Computed values

Crystal, Symmetry, Case, Method, avg. NN distance r_NN [Å], Film thickness measured between the outermost atomic centers [Å], Shortest interatomic distance d_min [Å]
PbSiC2 (11-20), R3m, 5.1 Å film, DFT (PBEsol), 1.860, 3.959, 1.475